DFT results

Formula & Symmetry & Method & Volume [Å³ per atom] \\
\hline
Hg$_3$ZnS$_3$Se & #6 & r2SCAN meta-GGA & 25.0 \\